Calculated properties

With HSE06 hybrid DFT, we obtain for a Sc dopant on a B site (Sc(B)) in hexagonal boron nitride a highest stable charge of 1 e and a lowest stable charge of -1 e.
Calculations on the aqueous conversion of [Ba(H2O)9]²⁺ (capped square antiprismatic, singlet) to [Ba(H2O)7]²⁺ (capped trigonal prismatic, singlet) (balanced by liquid water) with LC-ωPBE-D3(BJ)/SMD//B3LYP-D4 with no outer waters (remark: not checked against measurements) yield a standard Gibbs energy change at 25 °C of -6.2 kJ/mol.